1. interstitial Sn in phosphosilicate glass, one P to every eight Si, charge 0, mean over cells' lowest sites: r2SCAN (remark: this method missed its lab check; the glass is a bond-switching model) shortest Sn–X distance (X = any atom) 2.03 Å
2. ZnO in P63mc, Sn on Zn's site at the threading edge (a-type) dislocation, Burgers vector 1/3⟨11-20⟩, line along [0001], glide plane (1-100), core structure: 8 ring, one defect per 10.4 Å of line: r2SCAN nearest-neighbor distance of Sn at the dislocation core, charge state +2 2.03 Å, q_Löwdin(Sn) at the dislocation core, defect charge q = +2 1.56 e, lowest-energy site to core center distance (q = +2) 2.1 Å, excess Voronoi volume of its most stable site in the clean dislocation core, for charge state +2 3.1 %